DFT results

formula, space group, system, functional, result
cubic SrSnO3, No. 221, on the lattice of SrRuO3, PBEsol, mean distance to the nearest neighbour 2.114 Å; mean distance from the Sn site to its 6 nearest neighbours 1.953 Å
monoclinic ordered Si0.5Ge0.25Sn0.25, No. 8, "+1% biaxial strain in the (001) plane, other dimensions held", PBEsol, mean distance to the nearest neighbour 2.447 Å; shortest distance from Ge to its first shell of neighbours 2.391 Å; longest distance from Ge to its first shell of neighbours 2.655 Å
GeBiSbS4, -, "ultrathin sheet, +4% uniaxial strain in its plane, at right angles to a shortest lattice vector", rev-vdW-DF2, mean distance to the nearest neighbour 2.668 Å; height between the outermost atoms 9.960 Å; shortest distance from S to its first shell of neighbours 2.502 Å; longest distance from S to its first shell of neighbours 3.172 Å; transverse strain in the plane -1.081 %
orthorhombic HMnO2, No. 63, on the lattice of HCoO2, r2SCAN, mean distance to the nearest neighbour 1.530 Å; mean distance from the Mn site to its 6 nearest neighbours 1.948 Å
CuPt-ordered In0.5Ga0.5Sb, No. 160, "+2.4% uniaxial strain along [0001], other dimensions held", PBE, mean distance to the nearest neighbour 2.769 Å; shortest distance from In to its first shell of neighbours 2.841 Å; longest distance from In to its first shell of neighbours 2.913 Å
cubic MgPd, No. 221, on the lattice of MgAu, PBE, mean distance to the nearest neighbour 2.860 Å; mean distance from the Pd site to its 8 nearest neighbours 2.860 Å
Al6TeSe3S2, -, ultrathin sheet, PBEsol, mean distance to the nearest neighbour 2.413 Å; height between the outermost atoms 4.997 Å; lattice constant a 6.433 Å; mean distance from the Al site to its 4 nearest neighbours 2.475 Å
trigonal Ge2SbAsTe5, No. 156, "-2.4% uniaxial strain along [1-100], other dimensions held", rev-vdW-DF2, mean distance to the nearest neighbour 2.914 Å; shortest distance from Sb to its first shell of neighbours 2.985 Å; longest distance from Sb to its first shell of neighbours 3.170 Å
monoclinic ordered Ge0.1875Si0.8125, No. 8, "+2% uniaxial strain along [100], other dimensions held", PBE, mean distance to the nearest neighbour 2.394 Å; shortest distance from Si to its first shell of neighbours 2.372 Å; longest distance from Si to its first shell of neighbours 2.457 Å
CdI2-type HfS2, -, +0.75% shear strain between [1-100] and [0001], PBE+D3(BJ), mean distance to the nearest neighbour 2.536 Å; shortest distance from S to its first shell of neighbours 2.536 Å; longest distance from S to its first shell of neighbours 2.536 Å
ordered Ge0.5Sn0.5Se2, -, "ultrathin sheet, +0.8% biaxial strain in its plane", PBE, mean distance to the nearest neighbour 2.637 Å; height between the outermost atoms 3.123 Å; shortest distance from Sn to its first shell of neighbours 2.728 Å; longest distance from Sn to its first shell of neighbours 2.738 Å
monoclinic ordered Si0.5Ge2.5N4, No. 6, "+1.5% uniaxial strain along [001], other dimensions held", r2SCAN, mean distance to the nearest neighbour 1.813 Å; shortest distance from N to its first shell of neighbours 1.745 Å; longest distance from N to its first shell of neighbours 1.884 Å